IrPt4Al5 (space group P4/m) was studied in PBEsol (remark: without LO-TO splitting), where its highest-frequency Γ mode without LO–TO splitting equals 359 cm-1.